Computed values

Zn3Co in P6_3/mmc by r2SCAN with spin-orbit coupling, self-consistent → magnetic anisotropy constant K (r²SCAN, self-consistent) -0.24 MJ/m³, magnetocrystalline anisotropy energy per magnetic site in r2SCAN with self-consistent spin-orbit coupling -0.076 meV
Pt4Co in I4/mmm by r2SCAN with spin-orbit coupling, self-consistent → magnetic anisotropy constant K (r²SCAN, self-consistent) 0.94 MJ/m³, magnetocrystalline anisotropy energy per magnetic site in r2SCAN with self-consistent spin-orbit coupling 0.426 meV